DFT results

[r²SCAN+rVV10] TiSbS4 in C2/m: modulus of the antimony nuclear quadrupole coupling e²Qq/h = 38.8 MHz, highest ν_NQR(Sb) = 10.5 MHz